Simulation summary

DFT (r2SCAN) run on NbPt2Ni in #139 finished: minimum optical phonon frequency ω_min at the Γ point (imaginary modes negative) = 117.2 cm-1
OFR2 run on RbYbSe2 in #166, -1% (0001) biaxial strain finished: V/N = 28.3 Å3/atom
DFT (r2SCAN) run on VFeCoAg in #47 (remark: doubtful: it relaxed to a cell whose proportions differ from the given one's by over 8%) finished: K0 = 113 GPa
PET-OMat-S (machine-learned potential) run on LuCo2Ni in #123 finished: V/N = 13.8 Å3/atom
hybrid DFT (HSE06) run on IrCo2PtAl4 in #166 finished: density of states N(E) averaged over approximately EF ± 0.2 eV = 0.219 states/eV per atom, electron spin polarization in an energy window around EF = 3.30 %, highest spin moment of any atom = 1.554 Bohr magnetons
DFT-LDA run on CBrN in #160 finished: calculated minimum direct band gap = 5.381 eV
SevenNet-l3i5 (machine-learned potential) run on Ag2AlBSe4 in #82 finished: c44 = 18.74 GPa, Hill-averaged Poisson ratio = 0.372, vL (polycrystal) = 3.880 km/s, S-wave velocity of the polycrystalline material = 1.749 km/s, Debye temperature from elastic wave velocities = 208.0 K
DD-r²SCANH run on Sb4N6S in #58 finished: calculated band-gap energy = 2.21 eV